1. α-cristobalite SiO$_{2}$(101) with a single-silanol density of 4.9 nm⁻², gain peak (mostly the O-H stretch of OH bonded to Hf and Zn) in the infrared difference spectrum (after less before, reacting groups only, field normal to the surface, 20 cm-1 line width) of the step Hf-O-H* + ZnEt2 → Hf-O-ZnEt* + C2H6 (earlier: HfCl4 binds at O-H and loses Cl as HCl, then H2O replaces the grafted group's Cl with OH, releasing HCl (three times)), simulation cell of 1.6 nm²: r2SCAN+rVV10 (remark: such values missed their lab check in r2SCAN+rVV10; the product may have lower forms) band position (harmonic approximation) 3857 1/cm